a-InGaZnO (In:Ga:Zn = 1:2:1), O atom (neighbours Ga at 1.91 Å (which has 3 O), Zn at 1.94 Å (4 O), Zn at 1.99 Å (4 O), In at 2.31 Å (6 O); 2.91 Å from the defect) at an O vacancy (charge +1; the missing O was bonded to 2 In and 1 Ga; nearest metals Ga at 1.9 Å, In at 2.2 Å, In at 2.3 Å, Zn at 2.9 Å and In at 3.7 Å) by r²SCAN (remark: a learned potential made the glass; this form is never the stable one in HSE06) → s-projected atomic spin population (PAW sphere) 0.006 electrons, α minus β p-electron population in the atom's PAW sphere 0.052 electrons
amorphous InGaZnO4, In atom (neighbours O at 2.01, 2.11, 2.20, 2.22 and 2.30 Å; nearest metal Ga at 3.13 Å; 4.67 Å from the defect) at an O vacancy (charge +1; the missing O was bonded to 1 In, 1 Ga and 1 Zn; nearest metals Ga at 1.9 Å, Zn at 2.3 Å, In at 2.5 Å, Zn at 3.2 Å and In at 3.4 Å) by HSE06 on r2SCAN geometries (remark: a learned potential made the glass; it may ionize in a larger cell; this form is never the stable one in HSE06) → s-projected atomic spin population (PAW sphere) 0.006 electrons, α minus β p-electron population in the atom's PAW sphere 0.003 electrons, d-orbital spin population in the atom's PAW sphere 0.001 electrons
a-Ga-Zn-O (cation ratio Ga:Zn = 5:1), O atom (neighbours Ga at 1.81 Å (which has 4 O), Ga at 1.84 Å (4 O), Ga at 2.12 Å (5 O); H at 2.09 Å; 2.09 Å from the defect) at interstitial H (charge 0; as H on metal; nearest metals Ga at 2.0 Å, Ga at 2.1 Å, Ga at 2.3 Å, Ga at 2.5 Å and Ga at 3.0 Å) by HSE06 on r2SCAN geometries (remark: a learned potential made the glass; this form is never the stable one in HSE06) → s-projected atomic spin population (PAW sphere) 0.006 electrons, α minus β p-electron population in the atom's PAW sphere 0.122 electrons
a-InGaZnO (In:Ga:Zn = 4:2:3), In atom (neighbours O at 2.05, 2.14, 2.14 and 2.29 Å; nearest metal Ga at 3.18 Å; 1.88 Å from the defect) with the most spin in its sphere at an O vacancy (charge +1; the missing O was bonded to 3 In; nearest metals In at 1.9 Å, In at 2.2 Å, In at 2.3 Å, Ga at 3.0 Å and Zn at 3.1 Å) by r²SCAN (remark: a learned potential made the glass; it may ionize in a larger cell; this form is never the stable one in HSE06) → s-projected atomic spin population (PAW sphere) 0.070 electrons, α minus β p-electron population in the atom's PAW sphere 0.060 electrons, d-orbital spin population in the atom's PAW sphere 0.008 electrons